{"formula": "HfZrO4", "sg": "Pc", "case": "vacancy of O, polar orthorhombic phase, Hf and Zr in alternate (001) planes, charge +1, spin 1/2, on the O site with 1 Hf and 2 Zr at a mean 2.11 Å, about C1 symmetry, nucleus: Hf with 7 O at 2.04 to 2.27 Å, 6.48 Å from the atom with the most spin", "xc": "DD-PBE0 on HSE06 geometries", "remark": "the isotropic part lacks core polarization", "isotropic hyperfine coupling constant of ¹⁷⁷Hf [MHz]": 15.4, "¹⁷⁷Hf anisotropic hyperfine parameter b (A∥ = a + 2b) [MHz]": 0.49}
{"formula": "monoclinic hafnium(IV) oxide", "sg": "No. 14", "case": "Ti(i) defect, charge -1, spin 1/2, about C1 symmetry, nucleus: Hf with 7 O at 2.03 to 2.25 Å, 5.15 Å from the atom with the most spin", "xc": "HSE", "remark": "hardly checked against measurements for such a metal; the orbital term is left out, and may be large; the isotropic part lacks core polarization", "isotropic hyperfine coupling constant of ¹⁷⁷Hf [MHz]": 14.6, "¹⁷⁷Hf anisotropic hyperfine parameter b (A∥ = a + 2b) [MHz]": 0.43}